Calculated properties

PET-OMat-S (machine-learned potential) gives TiRuBi2O6 in Pmm2, No. 25 an average volume per atom of 13.2 Å³/atom.